DFT results

We ran r2SCAN on a nanosheet of Bi2OS2 and found that its E_f is -0.66 eV/atom. We ran PBE on Sc4AlN5 [C2/m] and found that its E_f is -1.73 eV/atom. When ThBiSe [P4/nmm] is calculated with r2SCAN+rVV10 (remark: doubtful: it includes the strain energy of another functional's geometry), the E_f is -1.29 eV/atom. In the lab, Au2O3 (Fdd2) shows a formation enthalpy of -13 kJ/mol, or -0.0269 eV/atom. We ran SevenNet-0 (machine-learned potential) on Au2O3 [Fdd2] and found that its E_f is -0.07 eV/atom.